monoclinic PtNiGeSi in P2<sub>1</sub>/m was studied in DFT-PBEsol, where its unit-cell parameter a equals 5.308 angstrom, its b equals 3.543 angstrom, its unit cell dimension c equals 5.992 angstrom, its ρ equals 10.45 g/cm^3, its mean nearest-neighbour distance equals 2.361 angstrom and its cell angle beta (conventional cell) equals 90.12 degrees. Si5Ge3 in P-43m (at 2 GPa) was studied in GW (G₀W₀@PBE), where its computed band gap E<sub>g</sub> equals 0.9 eV. Ni3Fe in I4/mmm was studied in DFT-PBE, where its formation energy per atom equals -0.1 eV/atom. trigonal Ta<sub>2</sub>NbP<sub>3</sub> in P3m1 was studied in PET-OMat-S (machine-learned potential) (remark: doubtful: it relaxed to a cell whose proportions differ from the given one's by over 8%; without LO-TO splitting), where its highest phonon wavenumber at q = 0 (without LO–TO splitting) equals 436 1/cm. orthorhombic AuSbF<sub>4</sub> in Cmmm was studied in GW (G₀W₀@LDA), where its computed band gap E<sub>g</sub> equals 2.4 eV. Within rSCAN, trigonal ordered WSe<sub>1.5</sub>Te<sub>0.5</sub> in P-3m1 (remark: doubtful: it includes the strain energy of another functional's geometry) is found to have an energy per atom referenced to the P3m1-ordered phase with 6% unlike pairs of 1.156 meV per atom. hexagonal diiron silicide in P6<sub>3</sub>/mmc was studied in DFT-r2SCAN (remark: doubtful: the average over energy may be far from the value at the Fermi level itself, and can even change the other way), where its density of states within about 0.2 eV of the Fermi energy equals 0.730 states/eV per atom and its DOS spin polarization near E<sub>F</sub> equals -51.53 %. trigonal ordered Mg<sub>0.5</sub>Zn<sub>0.5</sub>Se in P3m1 was studied in DFT (LDA), where its computed band gap E<sub>g</sub> equals 1.5 eV. An atomically thin sheet of Ge<sub>2</sub>PBr (strained -2% along both in-plane axes) was studied in DFT-PBEsol, where its lowest q = 0 optical phonon frequency ν<sub>opt</sub> (minus sign if imaginary) equals 44.28 1/cm. tetragonal Li<sub>3</sub>Ag<sub>2</sub> in P4/mmm was studied in SCAN, where its computed band gap E<sub>g</sub> equals 0.0 eV. trigonal GaBP<sub>2</sub> in P3m1 was studied in PET-OMat-S (machine-learned potential), where its bulk modulus K equals 102 GPa. monoclinic WMo<sub>2</sub>S<sub>6</sub> in Cm (+1.5% (001) biaxial strain) was studied in PET-MAD-S 1.6+D3(BJ) (machine-learned potential), where its strain energy equals 7.486 meV per atom and its mean in-plane normal stress in the tension-positive convention equals 4.361 GPa. Within rev-vdW-DF2, 1T-hafnium(IV) selenide in P-3m1 ([11-20] axis strained uniaxially by -1%) is found to have a volume of 25 A^3/atom. Within DFT-PBEsol, rhombohedral bismuth nickel oxide in R3c (-1% (0001) biaxial strain) is found to have a strain perpendicular to the (0001) plane of 1.144 %. Within revPBE+SOC, hexagonal CrNbS<sub>4</sub> in P-6m2 (remark: doubtful) is found to have a density of states within about 0.2 eV of the Fermi energy of 0.477 states/eV per atom. Within MACE-MPA-0 (machine-learned potential), orthorhombic PbSrHfSnO<sub>6</sub> in Pmmm (remark: without LO-TO splitting) is found to have a highest phonon wavenumber at q = 0 (without LO–TO splitting) of 763 1/cm. Within DFT-PBE, trigonal beryllium dichloride in P3<sub>1</sub>21 (remark: without LO-TO splitting) is found to have a highest phonon wavenumber at q = 0 (without LO–TO splitting) of 585 1/cm. MgHgW2O8 in P2 was studied in DFT-PBEsol, where its volume equals 12 A^3/atom. Within revTPSS, monoclinic RuCoPd<sub>2</sub>Si<sub>8</sub> in P2/m (external pressure of 2.5 GPa) is found to have a computed band gap E<sub>g</sub> of 0.0 eV. Within PBE+D3(BJ), rhombohedral caesium hexafluorobismuthate in R-3 is found to have an electron band mass of 1.02 m0. orthorhombic ordered Hf<sub>0.25</sub>Zr<sub>0.75</sub>O<sub>2</sub> in C222 (+1.5% (001) biaxial strain) was studied in DFT-PBE, where its strain energy equals 3.459 meV per atom and its mean in-plane normal stress in the tension-positive convention equals 2.549 GPa. rhombohedral BiFe2O6Ti in #146 ((0001) biaxial strain, ε = +1%) was studied in DFT-PBEsol, where its magnetization M equals 0.0 μB per atom. A sheet of WMoS4 (-1.5% biaxial strain in its plane) was studied in DFT-PBEsol, where its ionisation energy equals 5.8 eV. Within PBE+U, monoclinic LiTl<sub>2</sub>VF<sub>6</sub> in C2/c is found to have a volume of 15 A^3/atom.